{"compound": "LiNd2HO3", "space_group": "Immm", "method": "r2SCAN meta-GGA", "rms displacement at 298 K (Li, a) [Å]": 0.083, "rms displacement at 298 K (Li, b) [Å]": 0.073, "rms displacement at 298 K (Li, c) [Å]": 0.173, "rms displacement at 298 K (Nd, a) [Å]": 0.062, "rms displacement at 298 K (Nd, b) [Å]": 0.071, "rms displacement at 298 K (Nd, c) [Å]": 0.057}